With r2SCAN+rVV10, we obtain for the reaction Mo(PhEt)2 → C16H19Mo* + H* (by C-H scission, with the H going to the surface's N; Mo(PhEt)2 = bis(ethylbenzene)molybdenum) on distorted cubic TaN(100), bare (cell footprint 1.54 nm²) (remark: a structure isn't fully relaxed; the ideal slab's distortion is peculiar to this cell) a length of the new H-N bond in the product of 1.03 Å.